DFT results

At the DFT (PBEsol) level, the (0001) 4H-Ag surface (film thickness 11.7 Å) shows a density of states within about 0.2 eV of the Fermi level of 0.288 states/eV per atom. At the DFT (PBEsol) level, cobalt copper silicide (CoCuSi2) in Pmn2_1 shows a density of states within about 0.2 eV of the Fermi level of 0.391 states/eV per atom. According to DFT (PBE), the (100) surface of Co2NiSi6 in Immm (3.8 Å film) has a density of states within about 0.2 eV of the Fermi level of 0.527 states/eV per atom. According to DFT (LDA), the (101) surface plane of rhenium boride (Re2B) in I4/mcm (film thickness 5.2 Å) has a density of states within about 0.2 eV of the Fermi level of 0.670 states/eV per atom. At the DFT (PBEsol) level, NaScHgCd in P4mm shows a density of states within about 0.2 eV of the Fermi level of 0.743 states/eV per atom, a mean Fermi velocity of 3.890 10⁵ m/s, a shear modulus (Hill average) of 19.17 GPa, a Young's modulus (Hill average) of 49.31 GPa, an elastic constant C11 of 52.31 GPa and an elastic constant C12 of 36.28 GPa. According to DFT (PBEsol), the (001) B27 FeB surface (film thickness 7.9 Å) has a density of states within about 0.2 eV of the Fermi level of 0.662 states/eV per atom, a spin polarisation near the Fermi level of -43.29 % and a largest spin moment on one atom of 1.847 μB. At the DFT (PBEsol) level, a film with its surfaces parallel to the (11-20) planes of titanium tantalum carbide (TiTaC) (approx. thickness 9 Å, V instead of the outermost Ta) shows a density of states within about 0.2 eV of the Fermi level of 0.826 states/eV per atom. At the RPBE level, a film with its surfaces parallel to the (110) planes of LiIrGa2 intermetallic (approx. thickness 8 Å, Mg instead of the outermost Li) shows a density of states within about 0.2 eV of the Fermi level of 0.462 states/eV per atom.